Compound; Symmetry; Method; Remark; Mean electronic relative permittivity; Long-wavelength refractive index (mean over directions)
InMgSe2I; No. 10; DFT-PBEsol; doubtful; 8.037; 2.835